Simulation summary

r2SCAN+rVV10 run on methylated amorphous SiO2 (a model of SiOCH), with 2.8 Si-CH3 and 1.4 OH per nm², methoxo(methyl)bis(methylcyclopentadienyl)hafnium adsorbed, 1.45 nm² cell (remark: not checked against measurements; one patch of a glass that a learned potential made; the slab may have a lower form) finished: adsorption energy for molecular (undissociated) adsorption, negative if favorable = -1.08 eV
r²SCAN run on O-site N dopant in amorphous InGaZnO (In/Ga/Zn = 5/1/6), O site originally coordinated by three Zn (1.94, 1.97, 2.03 Å) and one In (2.10 Å), EF at the CBM, referenced to ½N2 and ½O2 (remark: a learned potential made the glass; not checked against measurements, and a related check on crystals missed; one site in one model) finished: energy of formation for charge state +1 = 5.17 eV
LDA run on antiparallel bilayer of CdI2-type ZnCl2 on H-MoTe2 in AbA CbA stacking, stacking notation starts at the bottom, capitals mark anions, common in-plane lattice imposed on the layers (remark: not checked against measurements) finished: energy difference ΔE with respect to the AbA BaC stacking order = 10.47 meV per unit cell, van der Waals gap (distance between facing atomic planes) = 3.334 Å, potential step (top vacuum minus bottom vacuum) = 146.8 mV, rigid-layer shear mode frequency = 12.9 cm-1, layer-breathing mode (LBM) frequency for rigid layers = 27.7 cm-1
r2SCAN+rVV10 run on MgCl2(10-14), top Mg atom (originally bonded to 5 Cl) carrying 1 H (the surface has 1 Cl fewer), 1.56 nm² cell finished: atoms-in-molecules (AIM) Bader charge of Mg = 1.72 e, outward displacement of the Mg atom = -0.04 Å, shortest magnesium–surface bond length = 2.39 Å, number of remaining Mg–surface bonds = 4
HSE run on 3C-SiC, B_C defect, 3C polytype, charge 0, spin 1/2, about C1 symmetry, nucleus: C with 4 Si at 1.88 to 1.90 Å, 3.14 Å from the atom with the most spin finished: carbon-13 contact hyperfine coupling = 10.1 MHz, dipolar ¹³C hyperfine coupling constant T (A∥ = a_iso + 2T) = 5.72 MHz, atomic spin population (Voronoi partitioning) = 0.051 electrons, s-orbital spin population in the atom's PAW sphere = 0.002 electrons, local p-channel spin population (PAW-sphere projection) = 0.030 electrons
r²SCAN run on InGaZnO4 quenched into the amorphous state at 270 K ps⁻¹, Ga atom (bonded to 4 O; 3.37 Å from the defect) at interstitial H (charge -1; as H on metal; nearest metals In at 1.8 Å, In at 2.8 Å, Zn at 3.1 Å, Ga at 3.1 Å and Zn at 3.3 Å) (remark: not checked against measurements; a learned potential made the glass; usually not the lowest form at this charge; without the cell's charged background, about 0.2 eV higher per unit of positive charge; with the core hole its sign may differ) finished: initial-state ΔBE(Ga 1s) vs. the Ga mean in the defect-free film = -0.02 eV, initial-state ΔBE(Ga 1s) vs. the same atom without the defect = -0.01 eV
r2SCAN with HSE06 band edges run on c-BN, Hf_B defect, using elemental reference phases for the atomic chemical potentials (remark: not converged with the cell's size; not checked against measurements) finished: defect formation energy E^f for a mid-gap Fermi level = 8.13 eV, equilibrium charge state for a mid-gap Fermi level = 1 e
r²SCAN run on Ag at the bcc Mo Σ3(110) twist grain boundary, 0.84 nm² per solute atom (remark: not checked against measurements) finished: ΔE_seg,FS from substitutional bulk Mo, solute in as-cleaved position, negative if bound = -1.64 eV
r2SCAN+rVV10 run on clean strained Si(001)-(2×1), ε∥ = −1.5%, reaction Ge (adatom) + Si (top layer) → Ge (top layer) + Si (adatom) (incorporation of an adatom), slab model with a 2.29 nm² lateral cell (remark: not checked against measurements) finished: ΔE_inc (negative if favourable) = 0.02 eV
B2GP-PLYP-D3(BJ)//ωB97X-D3(BJ) run on the gas-phase dissociative electron attachment e⁻ + HCOOH → HOCH + O⁻, parent molecule: formic acid (remark: not checked against measurements) finished: thermodynamic threshold energy at 0 K = 6.17 eV
ωB97M-V//ωB97X-D3(BJ) run on gas-phase reaction MoO2Br2 + SiH3NHSiH3 → MoO2(N(SiH3)2)Br + HBr, second reactant: a molecular model of an imide bridge; surface modeled: silicon nitride finished: κ_Eckart (highest TS, 100 °C) = 1.3, κ_Eckart (highest TS, 200 °C) = 1.2, κ_Eckart (highest TS, 300 °C) = 1.1, κ_Eckart (highest TS, 400 °C) = 1.1
transition-state theory on HSE06-D3(BJ)//r2SCAN+rVV10 run on (110)-oriented silicon terminated with one hydrogen per topmost surface atom, reaction Si-H* + AsH3 → Si-AsH2* + H2, 1.25 nm² periodic slab, gas held at 10 Pa (remark: r2SCAN+rVV10 missed its lab check on sticking probabilities) finished: log10 of the net rate per site in s⁻¹ at 150 °C, ignoring competing reactions = -20.3, log10 of the net rate per site in s⁻¹ at 250 °C, ignoring competing reactions = -16.1, log10 of the net rate per site in s⁻¹ at 350 °C, ignoring competing reactions = -13.2, log10 of the net rate per site in s⁻¹ at 450 °C, ignoring competing reactions = -11.1
B3LYP-D4/C-PCM with no outer waters run on [Si(C9H6NO)(OH)3] in water, trigonal bipyramidal, singlet, ligand bound by 1 phenolic O and 1 ring N; ligand, in any protonation state: 8-hydroxyquinolinate finished: bond length from Si to the ligand's phenolic O = 1.728 Å, bond length d(Si–N) to the ligand's ring donor atom = 2.021 Å, length of the shortest Si–OH bond = 1.666 Å, maximum Si–O bond length to a hydroxide ligand = 1.706 Å
rev-vdW-DF2 run on reaction NiCp(NO)* → Ni(cyclo[CCHCHCHCH])(NO)* + H* on Al/Ni-terminated NiAl(110) (remark: this method puts whole depositions too far uphill) finished: reaction energy relative to isolated adsorbed species, without coadsorbate interactions = 0.67 eV
r²SCAN run on Ru (#194), uniaxial strain εzz, z ⊥ (10-10), εxx = εyy = εxy = 0 (remark: past the first instability in r2SCAN) finished: minimum acoustic wave modulus ρv_min² (15% strain in tension) = 41.2 GPa
detailed balance with unit sticking on RPBE//rev-vdW-DF2 run on SiH2I2 adsorbed on Mo/Si-terminated tetragonal MoSi2(110) (remark: the same calculation in rev-vdW-DF2 missed its lab check on binding energies) finished: log10 of the desorption rate constant in s⁻¹ at 200 °C = 2.1, log10 of the desorption rate constant in s⁻¹ at 300 °C = 4.7, log10 of the desorption rate constant in s⁻¹ at 400 °C = 6.4
r2SCAN+rVV10 run on amorphous Al2O3 with 7.2×10¹⁴ OH/cm², reaction [C5H7O2]* + AlMe2(OiPr) → Me* + [C5H7O2]AlMe(OiPr)* (AlMe2(OiPr) = isopropoxodimethylaluminium) at a full inhibitor layer of acetylacetone (enol) (bound by Hacac + OH* → C5H7O2* + H2O; 3.6 per nm²), 1.11 nm² of surface per supercell (remark: not checked against measurements; a higher saddle may lie on the way; an unconfirmed saddle; one patch of a glass that a learned potential made; the slab has a lower form) finished: apparent activation energy relative to the separated reactants = 0.65 eV, surface reaction barrier starting from the adsorbed state = 2.28 eV
r2SCAN+rVV10//rev-vdW-DF2 run on surface reaction CH3N(C)CH3_ads → CH3N(C)CH2_ads + H_ads on single-crystal Co(0001) (remark: the same calculation in rev-vdW-DF2 missed its lab check) finished: forward activation barrier from the adsorbed reactant = 1.29 eV
r2SCAN+rVV10 run on amorphous Si3N4 with 4.3 NH2 and 4.3 NH per nm², surface N atom (bonded to 3 Si; 3.7 Å below the adsorbate-free surface's top heavy atom) beside intact adsorbed Zr(NMe2)4, coverage 0.86 per nm² (remark: one small patch, and a learned potential made the glass; the surface is metastable, as it has a lower form; partly dissociated, with a bond stretched by over 18%; a bond of the surface opens) finished: N-Si bond length (min) = 1.73 Å, N-Si bond length (max) = 1.82 Å
HSE06 on r2SCAN+rVV10 geometries run on freestanding (001)-oriented Hf0.5Zr0.5O2 thin film 6 cation layers thick, cut from the ferroelectric orthorhombic Pca2_1 phase, P ∥ c, alternating Hf/Zr planes, 1×2 cell, 3 adsorbed F⁻ (+ face) and 3 O → F (− face) per 53 Å² (remark: not checked against measurements; it may have no barrier to the lower form; only metastable; the k-mesh can miss a band edge) finished: ionization potential of the positively poled surface = 8.23 eV, ionization energy (IE) at the face with negative polarization charge = 8.34 eV, electron affinity of the positive polar surface = 2.77 eV, EA (negative polar face) = 2.88 eV, calculated band gap Eg (counting any surface states) = 5.46 eV
r2SCAN+rVV10 run on a free-standing (-111) film of 5 cation layers cut from monoclinic (P21/c) HfO2, with 4 × (O replaced by 2 F) on each face per 44 Å² cell (remark: not checked against measurements) finished: mean QTAIM charge of the cations in cation plane 1 from the surface (top and bottom averaged) = 2.73 e, mean QTAIM charge of the cations in cation plane 2 from the surface (top and bottom averaged) = 2.66 e, mean QTAIM charge of the cations in cation plane 3 from the surface (top and bottom averaged) = 2.66 e
optB88-vdW//rev-vdW-DF2 run on TaNCl2* → TaCl2* + N* on ε-TaN(10-11) (N-terminated) (remark: the same calculation in rev-vdW-DF2 missed its lab check; the saddle has no imaginary mode on a rigid slab) finished: forward activation barrier from the adsorbed reactant = 1.60 eV
r2SCAN with HSE06 band edges run on Hf1 O4 Si1 (#141), Zn_Si defect, dopant-favourable growth limit, (Δμ_Zn, Δμ_Si) = (-2.18, -7.1) eV with respect to the elements (remark: not checked against measurements) finished: formation energy in the -2 charge state with the Fermi level at the valence band maximum = 8.18 eV, defect formation energy E^f for a mid-gap Fermi level = 0.94 eV
r2SCAN ΔSCF on r2SCAN+rVV10 geometries run on bare NiSi(010), in the setting Pnma, whose b is the shortest axis, surface Si atom (bonded to 4 Ni and Si, and to O of the adsorbate; level with the adsorbate-free surface's top heavy atom) beside intact adsorbed iPrOH, coverage 0.89 per nm² (remark: its lab check passed, but had no case like this; the thin slab distorts; the surface is metastable, as it has a lower form) finished: Si 2p3/2 BE (vs. EF, one-point calibration to experiment) = 100.03 eV, Si 2p3/2 chemical shift referenced to the substrate's own Si 2p3/2 line = 0.46 eV, Si 2p3/2 BE shift from the substrate line (initial-state part only) = 0.35 eV, core-hole screening contribution to the Si 2p3/2 BE shift relative to the substrate signal = 0.11 eV